Computed values

monoclinic Sn6GeF16 (C2/c)
functional: r2SCAN+rVV10
electron effective mass m* (in-plane): 0.90 mₑ
density-of-states mass of conduction electrons: 3.7 mₑ
electron effective density of states (Nc) at 300 K: 1.8e+20 cm^-3
energy separation between the two lowest conduction bands: 0.04 eV
m_h*: 4.3 mₑ
intralayer hole effective mass: 6.2 mₑ

monoclinic MnNpSe4 (P2/m)
functional: r2SCAN+rVV10
electron effective mass m* (in-plane): 0.48 mₑ
density-of-states mass of conduction electrons: 0.69 mₑ
electron effective density of states (Nc) at 300 K: 1.4e+19 cm^-3
energy separation to the next conduction band of the same spin: 0.70 eV
exchange splitting between the conduction band minima of the two spin channels: 0.99 eV
m_h*: 0.91 mₑ

orthorhombic Eu(NH3)2(BH4)2 (Pbcn)
functional: r2SCAN+rVV10
electron effective mass m* (in-plane): 0.66 mₑ
density-of-states mass of conduction electrons: 0.45 mₑ
electron effective density of states (Nc) at 300 K: 7.5e+18 cm^-3
energy separation to the next conduction band of the same spin: 0.32 eV
exchange splitting between the conduction band minima of the two spin channels: 0.11 eV
hole density-of-states effective mass: 22 mₑ

monoclinic CaNpBr6 (C2/m)
functional: r2SCAN+rVV10
electron effective mass m* (in-plane): 6.2 mₑ
density-of-states mass of conduction electrons: 11 mₑ
electron effective density of states (Nc) at 300 K: 9.3e+20 cm^-3
energy separation to the next conduction band of the same spin: 0.00 eV
m_h*: 21 mₑ
intralayer hole effective mass: 25 mₑ